* Ga5As3Se3 (Pmm2, orthorhombic), Hg_Ga (next to 3 As and 1 Se), 1 of 30 replaced: r2SCAN+rVV10 substitution energy E_sub 1.74 eV